Simulation summary

Ir3 Pt3 Ti2 in Pmmm, neutral Ti vacancy defect, 32-atom supercell, referenced to the pure elements by DFT (r2SCAN) → energy of formation 4.55 eV
Fe4Rh5Zn in P4/mmm, (101) surface, 11.6 Å film by DFT-PBEsol → net magnetization 1.73 μ_B/atom
Al1 Rh5, (101) surface slab, around 11 Å thick, {331} surface in the parent cubic setting, substitutional Cu on the outermost Rh sites by DFT-PBEsol → work function 4.67 eV
Be2 Cd2 S7 Zn3 in Cm, substitutional Cu on the Cd site (site 2 of 2), sublattice concentration 1/6 by PET-OMat-S (machine-learned potential) → energy of substitution 0.86 eV
Cd1 Cu2 S1 Se3 Si1 in Cm, (0 1 0) facet, 8.0 Å thick film by DFT (r2SCAN) → surface energy γ 0.53 J/m2
Mo4 S5 Se2 Te1, substitutional Sb on the Se site (site 2 of 2) in a sheet, sublattice concentration 1/8 by DFT-PBEsol → total spin magnetic moment of the cell 1 μ_B, largest local spin magnetic moment μ_spin 0.155 μ_B
BaZnOS in Pca21 by hybrid DFT (HSE06) → calculated largest energy gap near the Fermi level 3.059 eV, calculated energy gap between occupied and unoccupied states 3.059 eV [measured: BaZnOS (orthorhombic): band gap = 3.9 eV]
Pd1 Zn3 in I4/mmm, neutral Zn-on-Pd antisite defect, Zn-rich environment, 36 atoms per supercell by hybrid DFT (HSE06) (remark: doubtful: it includes the strain energy of another functional's geometry) → energy of formation 0.08 eV